Computed values

unsupported (110) nanosheet comprising 8 cationic layers of orthorhombic Pca21-HfO$_{2}$, P ∥ c, 1 NH$_{3}$(ads) per face, 36 Å² cell by r2SCAN+rVV10 (remark: not checked against measurements; sensitive to the arrangement of H) -> abs(E$_{vac}$(top face) − E$_{vac}$(bottom face)) 0.01 eV, IP − IP_bare (each from the bulk valence band edge and averaged over both faces) 0.09 eV